DFT results

[r2SCAN] Mo8Nb2V in P1: reflectance (450 nm) = 59 %, reflectance (550 nm) = 60 %, reflectance (633 nm) = 61 %, reflectance (650 nm) = 62 %